compound; case; theory; remark; result
gas-phase protolysis Mo((CH3)3CN)2Cl2 + CH3OH → Mo((CH3)3CN)2(CH3O)Cl + HCl; -; transition-state theory with Eckart tunneling on PBE0-D3(BJ)//ωB97X-D3(BJ); the same calculation in ωB97M-V missed its lab check on rates; "log10 of the rate constant in cm³ molecule⁻¹ s⁻¹ (100 °C, high-pressure limit) -18.8; log10 of the rate constant in cm³ molecule⁻¹ s⁻¹ (200 °C, high-pressure limit) -17.9; log10 of the rate constant in cm³ molecule⁻¹ s⁻¹ (300 °C, high-pressure limit) -17.3; log10 of the rate constant in cm³ molecule⁻¹ s⁻¹ (400 °C, high-pressure limit) -16.9"
gas-phase reaction MoO₂(NH₂)Cl + NH₃ → MoO₂(NH₂)₂ + HCl; -; transition-state theory with Eckart tunneling on r2SCAN-D4//ωB97X-D3(BJ); the same calculation in ωB97M-V missed its lab check on rates; "log10 of the rate constant in cm³ molecule⁻¹ s⁻¹ (100 °C, high-pressure limit) -20.4; log10 of the rate constant in cm³ molecule⁻¹ s⁻¹ (200 °C, high-pressure limit) -18.9; log10 of the rate constant in cm³ molecule⁻¹ s⁻¹ (300 °C, high-pressure limit) -17.9; log10 of the rate constant in cm³ molecule⁻¹ s⁻¹ (400 °C, high-pressure limit) -17.1"
gas-phase reaction SiH(CH₃)₂(OCH₃) + CH₃OH → SiH(CH₃)(OCH₃)₂ + CH₄; -; transition-state theory with Eckart tunneling on ωB97M-V//ωB97X-D3(BJ); this method missed its lab check on rates; "log10 of the rate constant in cm³ molecule⁻¹ s⁻¹ (100 °C, high-pressure limit) -36.4; log10 of the rate constant in cm³ molecule⁻¹ s⁻¹ (200 °C, high-pressure limit) -31.9; log10 of the rate constant in cm³ molecule⁻¹ s⁻¹ (300 °C, high-pressure limit) -29.0; log10 of the rate constant in cm³ molecule⁻¹ s⁻¹ (400 °C, high-pressure limit) -26.8"
gas-phase ligand-exchange reaction Mo(CH₃)₂F₄ + Al(CH₃)₃ → Mo(CH₃)₃F₃ + Al(CH₃)₂F; -; transition-state theory with Eckart tunneling on ωB97M-V//ωB97X-D3(BJ); "not checked against measurements; a lower saddle may exist; overstated, as the saddle lies below the reactants; the pair may be trapped as a complex"; "log10 of the rate constant in cm³ molecule⁻¹ s⁻¹ (100 °C, high-pressure limit) -12.5; log10 of the rate constant in cm³ molecule⁻¹ s⁻¹ (200 °C, high-pressure limit) -13.2; log10 of the rate constant in cm³ molecule⁻¹ s⁻¹ (300 °C, high-pressure limit) -13.7; log10 of the rate constant in cm³ molecule⁻¹ s⁻¹ (400 °C, high-pressure limit) -13.9"
gas-phase abstraction SiH(N(CH3)2)3 + NH2 → Si(N(CH3)2)3 + NH3; -; transition-state theory with Eckart tunneling on PBE0-D3(BJ)//ωB97X-D3(BJ); -; "log10 of the rate constant in cm³ molecule⁻¹ s⁻¹ (100 °C, high-pressure limit) -12.3; log10 of the rate constant in cm³ molecule⁻¹ s⁻¹ (200 °C, high-pressure limit) -12.3; log10 of the rate constant in cm³ molecule⁻¹ s⁻¹ (300 °C, high-pressure limit) -12.3; log10 of the rate constant in cm³ molecule⁻¹ s⁻¹ (400 °C, high-pressure limit) -12.3"
gas-phase reaction GeH₄ + CH₃C(O)OH → GeH₃OC(CH₃)(O) + H₂; -; transition-state theory with Eckart tunneling on CCSD(T)//ωB97X-D3(BJ); "the same calculation in ωB97M-V missed its lab check on rates; its basis overbinds saddles with such heavy atoms, so the barrier is probably too low"; "log10 of the rate constant in cm³ molecule⁻¹ s⁻¹ (100 °C, high-pressure limit) -35.3; log10 of the rate constant in cm³ molecule⁻¹ s⁻¹ (200 °C, high-pressure limit) -30.6; log10 of the rate constant in cm³ molecule⁻¹ s⁻¹ (300 °C, high-pressure limit) -27.5; log10 of the rate constant in cm³ molecule⁻¹ s⁻¹ (400 °C, high-pressure limit) -25.3"
the gas-phase protolysis SiCl(CH3)(OH)2 + H2O → SiCl(OH)3 + CH4; -; transition-state theory with Eckart tunneling on CCSD(T)//ωB97X-D3(BJ); "the same calculation in ωB97M-V missed its lab check on rates; a lower saddle may exist"; "log10 of the rate constant in cm³ molecule⁻¹ s⁻¹ (100 °C, high-pressure limit) -38.3; log10 of the rate constant in cm³ molecule⁻¹ s⁻¹ (200 °C, high-pressure limit) -33.4; log10 of the rate constant in cm³ molecule⁻¹ s⁻¹ (300 °C, high-pressure limit) -30.2; log10 of the rate constant in cm³ molecule⁻¹ s⁻¹ (400 °C, high-pressure limit) -27.9"
the gas-phase ligand exchange Ni(acac)2 + Al(CH3)2Cl → Ni(acac)Cl + Al(acac)(CH3)2; acac: acetylacetonate; transition-state theory with Eckart tunneling on PW6B95-D3(BJ)//ωB97X-D3(BJ); "not checked against measurements; in ωB97M-V at 300 °C it's limited by collisions, so only an upper bound; a ground state's spin is unsure; overstated, as the saddle lies below the reactants"; "log10 of the rate constant in cm³ molecule⁻¹ s⁻¹ (100 °C, high-pressure limit) -9.6; log10 of the rate constant in cm³ molecule⁻¹ s⁻¹ (200 °C, high-pressure limit) -9.5; log10 of the rate constant in cm³ molecule⁻¹ s⁻¹ (300 °C, high-pressure limit) -9.8; log10 of the rate constant in cm³ molecule⁻¹ s⁻¹ (400 °C, high-pressure limit) -10.5"
reaction MoO₂I₂ + (CH₃)₃CNH₂ → MoO₂((CH₃)₃CNH)I + HI in the gas phase; -; transition-state theory with Eckart tunneling on PBE0-D3(BJ)//ωB97X-D3(BJ); the same calculation in ωB97M-V missed its lab check on rates; "log10 of the rate constant in cm³ molecule⁻¹ s⁻¹ (100 °C, high-pressure limit) -18.9; log10 of the rate constant in cm³ molecule⁻¹ s⁻¹ (200 °C, high-pressure limit) -18.2; log10 of the rate constant in cm³ molecule⁻¹ s⁻¹ (300 °C, high-pressure limit) -17.7; log10 of the rate constant in cm³ molecule⁻¹ s⁻¹ (400 °C, high-pressure limit) -17.4"
gas-phase reaction RhCl₃ + HBr → RhBrCl₂ + HCl; -; transition-state theory with Eckart tunneling on PW6B95-D3(BJ)//ωB97X-D3(BJ); "the same calculation in ωB97M-V missed its lab check on rates; a ground state's spin is unsure; overstated, as the saddle lies below the reactants"; "log10 of the rate constant in cm³ molecule⁻¹ s⁻¹ (100 °C, high-pressure limit) -10.4; log10 of the rate constant in cm³ molecule⁻¹ s⁻¹ (200 °C, high-pressure limit) -10.9; log10 of the rate constant in cm³ molecule⁻¹ s⁻¹ (300 °C, high-pressure limit) -11.2; log10 of the rate constant in cm³ molecule⁻¹ s⁻¹ (400 °C, high-pressure limit) -11.5"
gas-phase reaction MoH₃Cl + H₂ → MoH₄ + HCl; -; transition-state theory with Eckart tunneling on CCSD(T)//ωB97X-D3(BJ); "the same calculation in ωB97M-V missed its lab check on rates; its basis overbinds saddles with such heavy atoms, so the barrier is probably too low"; "log10 of the rate constant in cm³ molecule⁻¹ s⁻¹ (100 °C, high-pressure limit) -30.0; log10 of the rate constant in cm³ molecule⁻¹ s⁻¹ (200 °C, high-pressure limit) -25.6; log10 of the rate constant in cm³ molecule⁻¹ s⁻¹ (300 °C, high-pressure limit) -22.8; log10 of the rate constant in cm³ molecule⁻¹ s⁻¹ (400 °C, high-pressure limit) -20.9"
gas-phase ligand-exchange reaction RuOF₄ + SiH(CH₃)₃ → RuH(O)F₃ + SiF(CH₃)₃; -; transition-state theory with Eckart tunneling on PBE0-D3(BJ)//ωB97X-D3(BJ); "not checked against measurements; a lower saddle may exist"; "log10 of the rate constant in cm³ molecule⁻¹ s⁻¹ (100 °C, high-pressure limit) -17.8; log10 of the rate constant in cm³ molecule⁻¹ s⁻¹ (200 °C, high-pressure limit) -17.1; log10 of the rate constant in cm³ molecule⁻¹ s⁻¹ (300 °C, high-pressure limit) -16.7; log10 of the rate constant in cm³ molecule⁻¹ s⁻¹ (400 °C, high-pressure limit) -16.3"
gas-phase protolysis MoHCp2(OH) + H2O → MoCp2(OH)2 + H2; -; transition-state theory with Eckart tunneling on PW6B95-D3(BJ)//ωB97X-D3(BJ); the same calculation in ωB97M-V missed its lab check on rates; "log10 of the rate constant in cm³ molecule⁻¹ s⁻¹ (100 °C, high-pressure limit) -40.7; log10 of the rate constant in cm³ molecule⁻¹ s⁻¹ (200 °C, high-pressure limit) -35.0; log10 of the rate constant in cm³ molecule⁻¹ s⁻¹ (300 °C, high-pressure limit) -31.1; log10 of the rate constant in cm³ molecule⁻¹ s⁻¹ (400 °C, high-pressure limit) -28.4"
the gas-phase protolysis MoF6 + HBr → MoBrF5 + HF; -; transition-state theory with Eckart tunneling on ωB97M-V//ωB97X-D3(BJ); "this method missed its lab check on rates; part of the path wasn't followed, so the barrier may be higher"; "log10 of the rate constant in cm³ molecule⁻¹ s⁻¹ (100 °C, high-pressure limit) -26.6; log10 of the rate constant in cm³ molecule⁻¹ s⁻¹ (200 °C, high-pressure limit) -23.7; log10 of the rate constant in cm³ molecule⁻¹ s⁻¹ (300 °C, high-pressure limit) -21.7; log10 of the rate constant in cm³ molecule⁻¹ s⁻¹ (400 °C, high-pressure limit) -20.3"
gas-phase reaction PtF₆ + CH₃CH₂OH → Pt(CH₃CH₂O)F₅ + HF; -; transition-state theory with Eckart tunneling on r2SCAN-D4//ωB97X-D3(BJ); "the same calculation in ωB97M-V missed its lab check on rates; in ωB97M-V at 300 °C it's limited by collisions, so only an upper bound; overstated, as the saddle lies below the reactants; strong spin-orbit coupling is left out"; "log10 of the rate constant in cm³ molecule⁻¹ s⁻¹ (100 °C, high-pressure limit) -12.3; log10 of the rate constant in cm³ molecule⁻¹ s⁻¹ (200 °C, high-pressure limit) -12.3; log10 of the rate constant in cm³ molecule⁻¹ s⁻¹ (300 °C, high-pressure limit) -12.3; log10 of the rate constant in cm³ molecule⁻¹ s⁻¹ (400 °C, high-pressure limit) -12.3"
oxidative addition reaction RuCl₂(CO)₂ + CH₄ → RuH(CH₃)Cl₂(CO)₂ in the gas phase; -; transition-state theory with Eckart tunneling on PW6B95-D3(BJ)//ωB97X-D3(BJ); "the same calculation in ωB97M-V missed its lab check on rates; a lower saddle may exist; may be far slower at low pressure"; "log10 of the rate constant in cm³ molecule⁻¹ s⁻¹ (100 °C, high-pressure limit) -32.8; log10 of the rate constant in cm³ molecule⁻¹ s⁻¹ (200 °C, high-pressure limit) -28.6; log10 of the rate constant in cm³ molecule⁻¹ s⁻¹ (300 °C, high-pressure limit) -25.8; log10 of the rate constant in cm³ molecule⁻¹ s⁻¹ (400 °C, high-pressure limit) -23.8"
gas-phase reaction HfCl₄ + CH₃CH₂OH → Hf(CH₃CH₂O)Cl₃ + HCl; -; transition-state theory with Eckart tunneling on PW6B95-D3(BJ)//ωB97X-D3(BJ); the same calculation in ωB97M-V missed its lab check on rates; "log10 of the rate constant in cm³ molecule⁻¹ s⁻¹ (100 °C, high-pressure limit) -14.2; log10 of the rate constant in cm³ molecule⁻¹ s⁻¹ (200 °C, high-pressure limit) -14.2; log10 of the rate constant in cm³ molecule⁻¹ s⁻¹ (300 °C, high-pressure limit) -14.2; log10 of the rate constant in cm³ molecule⁻¹ s⁻¹ (400 °C, high-pressure limit) -14.1"
the gas-phase oxidative addition WCp2 + HCl → WHCp2Cl; -; transition-state theory with Eckart tunneling on PBE0-D3(BJ)//ωB97X-D3(BJ); "the same calculation in ωB97M-V missed its lab check on rates; needs a change of spin, so may be far slower; overstated, as the saddle lies below the reactants; may be far slower at low pressure; strong spin-orbit coupling is left out"; "log10 of the rate constant in cm³ molecule⁻¹ s⁻¹ (100 °C, triplet path, high-pressure limit) -9.8; log10 of the rate constant in cm³ molecule⁻¹ s⁻¹ (200 °C, triplet path, high-pressure limit) -10.3; log10 of the rate constant in cm³ molecule⁻¹ s⁻¹ (300 °C, triplet path, high-pressure limit) -10.7; log10 of the rate constant in cm³ molecule⁻¹ s⁻¹ (400 °C, triplet path, high-pressure limit) -10.9"
gas-phase reaction MoO2(acac)2 + cyclo[NHSiH2NHSiH2] → MoO2(NHSiH2NHSiH2OC(CH3)(CHC(O)(CH3)))(acac); "second reactant: a molecular model of a silazane ring of two Si; surface modeled: silicon nitride; acac: acetylacetonate"; transition-state theory with Eckart tunneling on PBE0-D3(BJ)//ωB97X-D3(BJ) (ωB97X-V for some structures); "not checked against measurements; another of the model's groups binds in the highest saddle, which may lie too low; a structure keeps a stray imaginary mode; part of the path wasn't followed, so the barrier may be higher"; "log10 of the rate constant in cm³ molecule⁻¹ s⁻¹ (100 °C, high-pressure limit) -18.9; log10 of the rate constant in cm³ molecule⁻¹ s⁻¹ (200 °C, high-pressure limit) -18.4; log10 of the rate constant in cm³ molecule⁻¹ s⁻¹ (300 °C, high-pressure limit) -18.0; log10 of the rate constant in cm³ molecule⁻¹ s⁻¹ (400 °C, high-pressure limit) -17.8"
the gas-phase ligand exchange WH2Cp2 + SiH2I2 → WHCp2I + SiH3I; -; transition-state theory with Eckart tunneling on ωB97M-V//ωB97X-D3(BJ); "not checked against measurements; part of the path wasn't followed, so the barrier may be higher"; "log10 of the rate constant in cm³ molecule⁻¹ s⁻¹ (100 °C, high-pressure limit) -29.7; log10 of the rate constant in cm³ molecule⁻¹ s⁻¹ (200 °C, high-pressure limit) -26.6; log10 of the rate constant in cm³ molecule⁻¹ s⁻¹ (300 °C, high-pressure limit) -24.6; log10 of the rate constant in cm³ molecule⁻¹ s⁻¹ (400 °C, high-pressure limit) -23.2"
silyl-transfer reaction VCl₄ + SiHCl₃ → V(SiCl₃)Cl₃ + HCl in the gas phase; -; transition-state theory with Eckart tunneling on ωB97M-V//ωB97X-D3(BJ); "not checked against measurements; spin-contaminated"; "log10 of the rate constant in cm³ molecule⁻¹ s⁻¹ (100 °C, high-pressure limit) -38.9; log10 of the rate constant in cm³ molecule⁻¹ s⁻¹ (200 °C, high-pressure limit) -33.7; log10 of the rate constant in cm³ molecule⁻¹ s⁻¹ (300 °C, high-pressure limit) -30.2; log10 of the rate constant in cm³ molecule⁻¹ s⁻¹ (400 °C, high-pressure limit) -27.8"
gas-phase abstraction Co(Me-amd)2 + H → Co(CH3NC(CH2)NCH3)(Me-amd) + H2; Me-amd: N,N'-dimethylacetamidinate; transition-state theory with Eckart tunneling on PW6B95-D3(BJ)//ωB97X-D3(BJ); not checked against measurements; "log10 of the rate constant in cm³ molecule⁻¹ s⁻¹ (100 °C, high-pressure limit) -14.0; log10 of the rate constant in cm³ molecule⁻¹ s⁻¹ (200 °C, high-pressure limit) -13.4; log10 of the rate constant in cm³ molecule⁻¹ s⁻¹ (300 °C, high-pressure limit) -12.9; log10 of the rate constant in cm³ molecule⁻¹ s⁻¹ (400 °C, high-pressure limit) -12.5"
gas-phase reaction SiF(OCH₃)₃ + HF → SiF₂(OCH₃)₂ + CH₃OH; -; transition-state theory with Eckart tunneling on r2SCAN-D4//ωB97X-D3(BJ); the same calculation in ωB97M-V missed its lab check on rates; "log10 of the rate constant in cm³ molecule⁻¹ s⁻¹ (100 °C, high-pressure limit) -19.4; log10 of the rate constant in cm³ molecule⁻¹ s⁻¹ (200 °C, high-pressure limit) -18.2; log10 of the rate constant in cm³ molecule⁻¹ s⁻¹ (300 °C, high-pressure limit) -17.3; log10 of the rate constant in cm³ molecule⁻¹ s⁻¹ (400 °C, high-pressure limit) -16.7"
gas-phase protolysis WHCp2Cl + HCl → WCp2Cl2 + H2; -; transition-state theory with Eckart tunneling on r2SCAN-D4//ωB97X-D3(BJ); the same calculation in ωB97M-V missed its lab check on rates; "log10 of the rate constant in cm³ molecule⁻¹ s⁻¹ (100 °C, high-pressure limit) -31.8; log10 of the rate constant in cm³ molecule⁻¹ s⁻¹ (200 °C, high-pressure limit) -27.8; log10 of the rate constant in cm³ molecule⁻¹ s⁻¹ (300 °C, high-pressure limit) -25.1; log10 of the rate constant in cm³ molecule⁻¹ s⁻¹ (400 °C, high-pressure limit) -23.2"
vapor-phase protonolysis of Sc(N(CH₃)₂)3 with N₂H₄, yielding Sc(N(CH₃)₂)2(NH₂NH) + HN(CH₃)₂; -; transition-state theory with Eckart tunneling on PW6B95-D3(BJ)//ωB97X-D3(BJ); "the same calculation in ωB97M-V missed its lab check on rates; in ωB97M-V at 300 °C it's limited by collisions, so only an upper bound; overstated, as the saddle lies below the reactants"; "log10 of the rate constant in cm³ molecule⁻¹ s⁻¹ (100 °C, high-pressure limit) -9.4; log10 of the rate constant in cm³ molecule⁻¹ s⁻¹ (200 °C, high-pressure limit) -9.3; log10 of the rate constant in cm³ molecule⁻¹ s⁻¹ (300 °C, high-pressure limit) -9.4; log10 of the rate constant in cm³ molecule⁻¹ s⁻¹ (400 °C, high-pressure limit) -9.6"
the gas-phase oxidative addition RuCl4 + H2O → RuH(OH)Cl4; -; transition-state theory with Eckart tunneling on ωB97M-V//ωB97X-D3(BJ); "this method missed its lab check on rates; a ground state's spin is unsure; spin-contaminated; needs a change of spin, so may be far slower; may be far slower at low pressure; a path in another spin may be far faster"; "log10 of the rate constant in cm³ molecule⁻¹ s⁻¹ (100 °C, triplet path, high-pressure limit) -51.6; log10 of the rate constant in cm³ molecule⁻¹ s⁻¹ (200 °C, triplet path, high-pressure limit) -43.2; log10 of the rate constant in cm³ molecule⁻¹ s⁻¹ (300 °C, triplet path, high-pressure limit) -37.7; log10 of the rate constant in cm³ molecule⁻¹ s⁻¹ (400 °C, triplet path, high-pressure limit) -33.8"